Simulation summary

compound, space group, theory, remark, result
Pnma IrGe(101) on P63/mmc Ru(10-10), -, r2SCAN+rVV10, -, work of separation 4.14 J/m²; shortest distance across 2.41 Å; contact potential 0.219 eV
cubic YMg(110)/cubic CoSi2(110) stack, -, r2SCAN+rVV10, -, work of separation 3.85 J/m²; shortest distance across 2.67 Å; contact potential -1.25 eV
orthorhombic KNbO3(010) with a fcc Al(110) overlayer, -, r2SCAN+rVV10 with HSE06 band edges, this method failed a lab check: a barrier's change between two metals on one substrate, electron barrier -0.101 eV; hole barrier 3.39 eV
P6/mmm LaCu2(10-10) on F-43m InP(110), -, r2SCAN+rVV10 with HSE06 band edges, this method failed a lab check: a barrier's change between two metals on one substrate, electron barrier 0.403 eV; hole barrier 0.978 eV
F-43m ZnSe(110) on Fd-3m ZnAl2O4(110), -, r2SCAN+rVV10, -, work of separation 1.02 J/m²; shortest distance across 1.96 Å; interface dipole 0.261 eV
tetragonal AgAuF4(110)/cubic CeO2(110) stack, -, r2SCAN+rVV10, -, work of separation 1.05 J/m²; shortest distance across 2.20 Å; interface dipole 1.39 eV
rock-salt NaH(100)/cubic Si(100) junction, -, r2SCAN+rVV10 with HSE06 band edges, -, valence offset (film less substrate) -1.39 eV; conduction offset (film less substrate) 2.39 eV
cubic CaO(100)/rhombohedral BaSiF6(11-20) junction, -, r2SCAN+rVV10 with HSE06 band edges, -, valence offset (film less substrate) 4.47 eV; conduction offset (film less substrate) -0.530 eV
Zr3N, R-3c, DFT (r2SCAN), -, formation energy -1.02 eV per atom
rhombohedral CaSnF6(01-12) with a 413 MAX phase AlTi4N3(0001) overlayer, -, r2SCAN+rVV10 with HSE06 band edges, this method failed a lab check: a barrier's change between two metals on one substrate, electron barrier 0.244 eV; hole barrier 7.73 eV
"orthorhombic KNbO3(100)/cubic InP(100) stack, fit 2", -, r2SCAN+rVV10, -, shortest distance across 2.06 Å; interface dipole -1.94 eV
"ZnCdSe (Zn fraction 0.5625)/Hg0.1875Zn0.25Cd0.3125Mg0.25Se heterojunction, strained to Zn0.625Cd0.375Se (001)", -, HSE06 + SOC, -, electron barrier from the first layer into the second -0.194 eV; hole barrier from the first layer into the second 0.0124 eV; computed first layer's gap 1.80 eV; computed second layer's gap 1.62 eV
tetragonal TaMoN(001)/rhombohedral Bi2Se3(0001) stack, -, r2SCAN+rVV10, this method failed a lab check: work of separation, work of separation 0.815 J/m²
WO3(001) covered by Pt(111), -, r2SCAN+rVV10, -, spacing 1.95 Å
Pb(111) on GeO2(0001) (quartz structure), -, r2SCAN+rVV10, this method failed a lab check: a work of adhesion's change between two substrates, work of separation 0.300 J/m²; work of adhesion (at most twice the metal's surface energy) 0.295 J/m²; contact angle 111 degrees
Fm-3m Ca(100) on Fm-3m BaO(100), -, r2SCAN+rVV10, this method failed a lab check: work of separation, work of separation 1.05 J/m²
In3Rh2Hf3, P-62m, DFT (r2SCAN), -, bulk modulus 135 GPa
rock-salt MgO(100)/tetragonal PbTiO3(210) stack, -, r2SCAN+rVV10, -, shortest distance across 1.98 Å; interface dipole -0.895 eV
fergusonite GdNbO4(010)/orthorhombic Ag2SO4(111) stack, -, r2SCAN+rVV10, -, work of separation 0.621 J/m²; shortest distance across 2.35 Å; interface dipole 0.0501 eV
tetragonal TaO2(110)/β-PbF2(111) stack, -, r2SCAN+rVV10, this method failed a lab check: work of separation, work of separation 1.73 J/m²
YOF(0001) covered by Ag(111), -, r2SCAN+rVV10 with HSE06 band edges, -, electron barrier 3.14 eV
orthorhombic IrSi(101)/trigonal Te(10-10) stack, -, r2SCAN+rVV10, -, shortest distance across 2.52 Å; interface dipole 0.629 eV
"fcc Rh(110)/tetragonal CuAlS2(101) stack, fit 2", -, r2SCAN+rVV10, -, shortest distance across 2.19 Å; interface dipole -0.866 eV
Ti/Ge(111) Schottky contact, -, DFT (r2SCAN), -, interface energy -1.61 J/m²